1. In3GaSbAs3 (Pmm2): r²SCAN lowest optical phonon at the zone centre (negative if imaginary) 44.43 cm⁻¹